DFT results

Ca$_{2}$SeAt$_{2}$ (R$\bar{3}$m) by r2SCAN+rVV10 -> V/N 35.2 Å^3/atom
Cs$_{2}$Ti$_{2}$O$_{5}$ (C2/m) by r2SCAN meta-GGA -> V/N 18.0 Å^3/atom
Tl3Cu2MgF9 (P4/mmm) by r2SCAN meta-GGA -> V/N 13.7 Å^3/atom
LaIr$_{6}$Sn$_{4}$ (P$\bar{6}$m2) by r2SCAN meta-GGA -> V/N 18.7 Å^3/atom
Ba$_{2}$ZnZrTe$_{5}$ (Cmc2$_{1}$) by r2SCAN+rVV10 -> V/N 33.9 Å^3/atom
CeIrIn$_{2}$ (Cmcm) by r2SCAN meta-GGA -> V/N 22.9 Å^3/atom
EuMn4Al8 (I4/mmm) by r2SCAN meta-GGA -> V/N 16.0 Å^3/atom
Mg$_{6}$AuBi$_{2}$ (P$\bar{6}$2m) by r2SCAN meta-GGA -> V/N 23.4 Å^3/atom